r2SCAN run on ThHf2O6 (C2/m, monoclinic) finished: volumetric mass density = 8.694 g cm⁻³, average nearest-neighbor distance = 2.057 angstrom, a-axis length = 10.58 angstrom, unit-cell parameter b = 3.940 angstrom, length of lattice vector c = 7.238 angstrom, conventional unit-cell parameter β = 119.8 degrees